monoclinic LaScTa₂O₈ [Cm, #8] / GGA-PBEsol (remark: doubtful: the cell and its end members may not have kept one structure) / ΔE_mix vs. Cmc21 LaTaO₄ and Cmc21 ScTaO₄: 14.29 meV per atom